DFT results

Pr₂AlNiO₆ in R3̄, #148 by DFT-HSE06 (remark: doubtful: it includes the strain energy of another functional's geometry) -> alloy formation enthalpy from the R3̄c parent compounds PrNiO₃ and PrAlO₃ 77.41 meV atom⁻¹